hybrid DFT (HSE06) gives CuAuSn (I4/mmm) (+1.5% biaxial strain in the (001) plane) (remark: doubtful) an energy relative to the unstrained cell of 3.933 meV/atom. DFT (r2SCAN) gives Ba3SrHf2SeS7 (P1) an energy of formation of -2.12 eV/atom. MVS predicts that ZnHfN2 (I41/amd) has a mean electron mass of 0.39 m_e. DFT (r2SCAN) predicts that MgAgF3 (R-3) (remark: without LO-TO splitting) has a top optical phonon of 455 cm-1.